Within HSE06, Ag12AlGa5 in P-62m is found to have a density of states within about 0.4 eV of the Fermi level of 0.279 states/eV per atom and an energy of mixing from Ag2Al and Ag2Ga in the P-62m structure of -0.483 meV/atom.
Within MS1, the (100) face of yttrium scandium silicide (YScSi) in #139 (8.3 Å thick layer) is found to have a work function of 3.2 eV.
The (001) face of barium copper silicide (Ba3Cu2Si4) in #12 (8.7 Å thick layer) was studied in PBEsol, where its work function equals 3.1 eV.
monoclinic tricobalt tetraselenide was studied in rev-vdW-DF2 (remark: doubtful: it includes the strain energy of another functional's geometry), where its energy of formation equals -0.3 eV/atom. When Co0.75Se (alloy, γ) is measured, the formation enthalpy is -71.4 kJ/mol (873 K result recalculated to 298 K with estimated heat capacity, isopiestic vapour pressure).
a (010)-oriented ordered In0.5Al0.5Se surface in #2 (5.0 Å thick layer) was studied in r²SCAN, where its ionization energy equals 5.5 eV.
A neutral O vacancy (4-fold site) in KTcO3 in P21/m (30-atom cell) was studied in r2SCAN+rVV10, where its calculated widest gap near the Fermi level equals 1.112 eV and its calculated gap between filled and empty levels equals 1.112 eV.
A Cu substitutional on Rh (CuRh) in L12 TiRh3 (with 8.33% copper) was studied in r2SCAN+SOC, where its density of states within about 0.4 eV of the Fermi level equals 0.795 states/eV per atom.
Within r²SCAN, ordered Al2Te2.5S0.5 in #8 is found to have a volume of 33 Å³/atom.
A neutral N vacancy (next to 1 Al and 3 Ga) in Ga5AlN4P2 in P3 (36-atom cell) was studied in DSH (remark: doubtful: the run may have ended in a false, metastable or unconverged electronic or spin state), where its calculated widest gap near the Fermi level equals 1.158 eV.
Within HSE06, magnesium silver indium sulfide (Mg2AgInS4) in #8 is found to have a calculated band gap of 1.7 eV.
Within HISS, the (100) surface of Cd3Hg2S4Se in I-4m2 (8.3 Å film) is found to have a calculated band gap of 2.1 eV.
Within r2SCAN+SOC, a Sr substitutional on Ba (SrBa) in barium silver antimonide (BaAg2Sb2) in #67 (sublattice concentration 1/6) (remark: doubtful: it includes the strain energy of another functional's geometry) is found to have a substitution energy of 0.4 eV.
Within PBEsol, Ga substituting for Zn (next to 12 Zn) in VZn7 in Fm-3m (1 in 28) (remark: doubtful) is found to have a density of states within about 0.4 eV of the Fermi level of 0.434 states/eV per atom, a spin polarisation near the Fermi level of -7.00 %, a net spin moment of the cell of 1.022 μB and a largest spin moment on one atom of 0.819 μB.
An atomically thin sheet of CaPS3 in #148 (layer count 2) was studied in HSE06+D3, where its calculated band gap equals 4.0 eV.
intermetallic Y3IrPd2Al3 in #189 was studied in r²SCAN, where its energy of formation equals -1.0 eV/atom.
lutetium vanadium bismuth oxide (Lu2VBiO8) in #82 was studied in DD-r2SCANH, where its calculated band gap equals 4.1 eV.
Within PBEsol, barium vanadium fluoride (BaVF6) in #166 is found to have a net moment of 0.1 μB/atom.
Within r²SCAN, LuAgTe2 in P-421m is found to have a volume of 29 Å³/atom.
A Ge substitutional on In (GeIn) (site 1 of 3) in tetragonal indium sulfide (sublattice concentration 1/16) was studied in r²SCAN, where its substitution energy equals 2.0 eV.
Within PET-OMAD-S (machine-learned potential), a neutral Au-on-Pd antisite defect (AuPd) in intermetallic Pd6AuSn12 in #148 (supercell size: 38 atoms, reference: pure elements) is found to have a defect formation energy of 0.6 eV.
a (110)-oriented intermetallic FePt4Pd4 surface in #139 (11.6 Å thick layer) was studied in vdW-DF-cx, where its density of states within about 0.2 eV of the Fermi level equals 1.130 states/eV per atom, its spin polarisation near the Fermi level equals -6.52 % and its largest spin moment on one atom equals 3.243 μB.
A neutral S monovacancy (VS) (site 3 of 4) in ordered Mg0.125Zn0.875S0.5Se0.5 in #156 (supercell size: 48 atoms, reference: pure elements) was studied in MACE-MPA-0 (machine-learned potential), where its defect formation energy equals 3.8 eV.
Within PBEsol, Ta5Ga3 in I4/mcm is found to have a density of states within about 0.4 eV of the Fermi level of 0.600 states/eV per atom.
Within r²SCAN, KNaLiRhH6 in #216 is found to have a volume of 11 Å³/atom.